Simulation summary

CaIn2TiO6 in R3 by r²SCAN -> highest polar LO phonon frequency 675 1/cm
orthorhombic MgMnS4Zr in Imma, No. 74 by r²SCAN+U and PBEsol+U -> highest polar LO phonon frequency 390 1/cm
monoclinic Ca2MoO5 in C2, No. 5 by r²SCAN -> highest polar LO phonon frequency 869 1/cm
monoclinic niobium oxydibromide in C2, No. 5 by r²SCAN and r²SCAN+rVV10 -> highest polar LO phonon frequency 837 1/cm
monoclinic platinum(IV) pyrophosphate in P21/c, No. 14 by r²SCAN -> highest polar LO phonon frequency 1185 1/cm
hexagonal Br6Eu4O in P63mc, No. 186 by r²SCAN+rVV10 and HSE06 -> highest polar LO phonon frequency 379 1/cm
cubic Ba2NbO6W in Fm-3m, No. 225 by r²SCAN+U and HSE06 -> highest polar LO phonon frequency 640 1/cm
double perovskite La2MgO6Sn by r²SCAN -> highest polar LO phonon frequency 652 1/cm
rhombohedral BaGe7P12 in R-3, No. 148 by r²SCAN -> highest polar LO phonon frequency 438 1/cm
Sn4Se3S in Pm by r²SCAN and r²SCAN+rVV10 -> highest polar LO phonon frequency 272 1/cm
TaIrSe4 in Cm by r²SCAN and r²SCAN+rVV10 -> highest polar LO phonon frequency 290 1/cm
triclinic Tl2Ni(H2P2O7)2·2H2O in P-1, No. 2 by r²SCAN+U+rVV10 and HSE06 -> highest polar LO phonon frequency 3433 1/cm
orthorhombic Au2O7Se2 in Pba2, No. 32 by r²SCAN and r²SCAN+rVV10 -> highest polar LO phonon frequency 811 1/cm
monoclinic Cd2HgTe3 in Cc, No. 9 by r²SCAN and r²SCAN+rVV10 -> highest polar LO phonon frequency 161 1/cm
monoclinic ClO3SmTi in C2/m, No. 12 by r²SCAN -> highest polar LO phonon frequency 807 1/cm
orthorhombic O5SrTi2 in Cmcm, No. 63 by r²SCAN -> highest polar LO phonon frequency 757 1/cm